Calculated properties

We ran DFT-r2SCAN on SrPt2CuAl in I-4m2 and found that its reflectivity for light of wavelength 450 nm is 48 %, its reflectivity for light of wavelength 550 nm is 51 %, its reflectivity for light of wavelength 633 nm is 54 % and its reflectivity for light of wavelength 650 nm is 54 %.

When KLiTiSe3 in C2/c is calculated with r²SCAN+rVV10, the average K Bader charge is 0.83 e, the average Li Bader charge is 0.89 e, the average Ti Bader charge is 1.72 e and the average Se Bader charge is -1.15 e.

We ran r²SCAN+U shifted to the HSE06 gap on Bi3Mn2Sb3O14 in R-3m and found that its absorption threshold for vertical transitions at α = 1 μm⁻¹ is 2.92 eV, its calculated absorption onset relative to the band gap is 0.25 eV, its absorption threshold for vertical transitions at α = 10 μm⁻¹ is 4.33 eV, its absorption coefficient at 589 nm from direct transitions is 0.00 per μm and its photovoltaic efficiency limit of a 0.5 μm film from direct optical transitions is 4.8 %.

When Gd(NO3)3 in P2_1/c is calculated with r²SCAN+rVV10, the stiffness matrix element C44 is 6.8 GPa, the stiffness matrix element C55 is 10.9 GPa, the stiffness matrix element C66 is 13.8 GPa, the stiffness matrix element C15 is -4.0 GPa, the stiffness matrix element C25 is -3.9 GPa and the stiffness matrix element C35 is -5.3 GPa.

We ran DFT-r2SCAN on Hf2NiPd3 in P4mm and found that its Vzz(Ni) is -5.66 ×10²¹ V/m², its EFG asymmetry parameter η at the Ni site is 0.00, its Ni quadrupolar coupling magnitude is 22.2 MHz and its highest ν_NQR(Ni) is 11.1 MHz.

We ran DFT-r2SCAN on La3Cu4Ga2 in C2/m and found that its ρλ along the worst axis is 19.9 ×10⁻¹⁶ Ω m².

When LiCeSnCl6 in P-31c is calculated with r²SCAN+U shifted to the HSE06 gap, the absorption threshold for vertical transitions at α = 1 μm⁻¹ is 5.32 eV, the calculated absorption onset relative to the band gap is 1.11 eV, the absorption threshold for vertical transitions at α = 10 μm⁻¹ is 6.02 eV, the absorption coefficient at 589 nm from direct transitions is 0.00 per μm and the photovoltaic efficiency limit of a 0.5 μm film from direct optical transitions is 0.0 %.

We ran DFT-r2SCAN on CaPdSb in Pnma and found that its Pd quadrupolar coupling magnitude is 66.5 MHz, its highest ν_NQR(Pd) is 19.9 MHz, its Vzz(Sb) is 11.2 ×10²¹ V/m², its EFG asymmetry parameter η at the Sb site is 0.15, its Sb quadrupolar coupling magnitude is 147 MHz and its highest ν_NQR(Sb) is 43.9 MHz.